| Crystal | Space group | System | Functional | Remark | Surface energy per unit area [J/m^2] |
|---|---|---|---|---|---|
| chalcopyrite CuGaSe2 | - | (110) facet, film 5.9 angstroms in thickness | DFT (LDA) | - | 0.55 |
| zinc-blende InSb | F-43m | (110) surface, 4.7 Å film | BLYP | doubtful: it includes the strain energy of another functional's geometry | 0.18 |
| D022 VNi3 | I4/mmm | (100) surface, 3.5 Å film | SevenNet-0 (machine-learned potential) | - | 2.38 |
| ZnIn2 | I4/mcm | (101) surface, 4.4 Å film | DFT (PBE) | - | 0.48 |